First-principles data

Q: What does r2SCAN meta-GGA give for RbGe3TaO9 (P-6c2)?
A: The average net Bader charge per Rb atom is 0.91 e, the average net Bader charge per Ge atom is 2.53 e, the average net Bader charge per Ta atom is 3.13 e and the average net Bader charge per O atom is -1.29 e.

Q: What does r2SCAN meta-GGA give for Mg2Zr3Au3 (P63/mcm)?
A: The interband imaginary permittivity ε″ at 0.5 eV is 67, the interband imaginary permittivity ε″ at 0.75 eV is 54, the interband imaginary permittivity ε″ at 1 eV is 37, the interband imaginary permittivity ε″ at 1.25 eV is 30, the interband imaginary permittivity ε″ at 1.5 eV is 30 and the interband imaginary permittivity ε″ at 2 eV is 27.

Q: What does r2SCAN meta-GGA give for Mg4AgZn3 (R-3m, No. 166)?
A: The ε1 at 633 nm is -32 and the ε2 at 633 nm is 12.

Task: estimate the r2SCAN meta-GGA result for HfTiMn2 (P4/mmm).
Answer: ρλ along the worst axis 6.92 ×10⁻¹⁶ Ω m² and spin polarization of the current 19 %

Task: estimate the r2SCAN meta-GGA result for Pd8Bi2As (P4/mmm, No. 123).
Answer: shortest Pd–As bond length 2.51 angstrom, shortest Pd–Pd distance 2.88 angstrom and shortest Pd–Bi bond length 2.90 angstrom

Q: What does r2SCAN meta-GGA give for Ni2RuInB (P4/mmm, No. 123)?
A: The average Bader volume of Ni is 11.7 Å³, the average Bader volume of Ru is 16.0 Å³, the average Bader volume of In is 15.4 Å³ and the average Bader volume of B is 7.0 Å³.

Task: estimate the r2SCAN meta-GGA result for SrMg2Ag3 (Cmcm, No. 63).
Answer: Fermi-level density of states 0.43 per eV per atom

Q: What does r2SCAN meta-GGA give for SrRhGe2Si (I4mm)?
A: The reflectance dip wavelength is 490 nm and the reflectivity at the dip is 39 %.

Task: estimate the r²SCAN+rVV10 result for Ba(O2)5 (P4/mcc, No. 124).
Answer: electron effective mass m* 3.30 mₑ

Task: estimate the r2SCAN meta-GGA result for Mg3Cu2Al7 (R-3m, No. 166).
Answer: optical absorption per unit volume of a small spherical particle in water between 400 and 700 nm 6.2 μm²/μm³ and optical absorption per unit volume of a small spherical particle in water between 700 and 1350 nm 2.0 μm²/μm³

Task: estimate the r2SCAN meta-GGA result for TlCrS2 (R3m, No. 160).
Answer: hole effective mass in the ab plane 1.5 mₑ and c-axis hole effective mass 0.28 mₑ

Q: What does r2SCAN meta-GGA give for BiTi4N2S (P-6m2, No. 187)?
A: The interband imaginary permittivity ε″ at 0.5 eV is 30, the interband imaginary permittivity ε″ at 0.75 eV is 47, the interband imaginary permittivity ε″ at 1 eV is 47, the interband imaginary permittivity ε″ at 1.25 eV is 37, the interband imaginary permittivity ε″ at 1.5 eV is 25 and the interband imaginary permittivity ε″ at 2 eV is 18.

Q: What does r2SCAN meta-GGA give for RaVS3 (Cmc21)?
A: The depth of the other spin channel's band edge below the valence band maximum is 0.66 eV and the absolute difference between majority- and minority-spin CBM energies is 0.13 eV.

Task: estimate the r2SCAN meta-GGA result for Hf2BiP (R3m, No. 160).
Answer: occupation n_3p per P atom 3.7 and barycentre of the filled part of the P 3p band referenced to the Fermi energy -4.77 eV

Q: What does r²SCAN+U give for YBiNi2O6 (R3, No. 146)?
A: The density of states effective mass for electrons is 0.48 mₑ, the Nc at room temperature is 8.3e+18 per cm³, the ΔE to next CB (same spin) is 2.75 eV, the absolute energy difference between the majority- and minority-spin conduction band edges is 0.01 eV, the hole mass is 5.9 mₑ and the hole density-of-states effective mass is 10 mₑ.

Q: What does HSE06 hybrid DFT give for Na3Mn2O6 (C2, No. 5)?
A: The calculated energy band gap is 0.32 eV.

Task: estimate the r²SCAN+rVV10 result for C6H16Ag2Cl4N2 (P21/c, No. 14).
Answer: principal EFG component Vzz at the Ag site 3.59 ×10²¹ V/m², asymmetry parameter of the electric field gradient at Ag 0.74, principal EFG component Vzz at the N site -1.84 ×10²¹ V/m², asymmetry parameter of the electric field gradient at N 0.91, N quadrupolar coupling constant CQ (absolute value) 0.910 MHz and highest zero-field quadrupole resonance frequency of the N nuclei 0.888 MHz

Task: estimate the r2SCAN meta-GGA result for Y6PdSe5 (C2/m, No. 12).
Answer: volume per atom 24.2 Å3/atom

Task: estimate the r2SCAN meta-GGA result for MgAu2Al (P4/mmm, No. 123).
Answer: volume per atom 16.6 Å3/atom

Task: estimate the r2SCAN meta-GGA result for Rb3SmV2O8 (P-3m1, No. 164).
Answer: in-plane electron effective mass m*ab 1.2 mₑ and effective mass of electrons along the crystallographic c axis 3.1 mₑ

Q: What does r2SCAN meta-GGA give for BaSr(SeO4)2 (R-3)?
A: The bulk modulus B is 45 GPa.

Q: What does r2SCAN meta-GGA give for LaRhGa3 (Cmcm)?
A: The ρλ along the worst axis is 34.0 ×10⁻¹⁶ Ω m².

Q: What does r2SCAN meta-GGA give for CaTa2O6 (Pnma, No. 62)?
A: The electron effective mass m* is 1.50 mₑ.

Q: What does r2SCAN meta-GGA give for ZrPt6Al (P4/mmm, No. 123)?
A: The E_f is -0.93 eV/atom.